Computed values

According to r2SCAN meta-GGA, TiSrSb₂O₈ [#15] has a theoretical band gap of 2.6 eV. At the HISS level, HgFeCd₂Te₄ [#25] shows a theoretical band gap of 1.8 eV. At the vdW-DF3-opt1 level, Ge₃SiC [#46] shows a theoretical band gap of 0.0 eV. At the vdW-DF2 level, TiIn₂Se₃ [#11] shows a theoretical band gap of 0.0 eV. According to GGA-PBEsol, Pb₃SnZn₂Rh₈Fe₂ [#139] has a theoretical band gap of 0.0 eV. At the HSE06 hybrid DFT level, MgPb₂SbAs [#36] shows a theoretical band gap of 0.5 eV. According to HSE06 hybrid DFT, TaY₂N₃O [#71] (under 10 GPa pressure) has a theoretical band gap of 1.1 eV. At the evGW0@r2SCAN level, TiNBr [#166] (under biaxial strain of +1.5% in the (0001) plane) shows a theoretical band gap of 1.9 eV.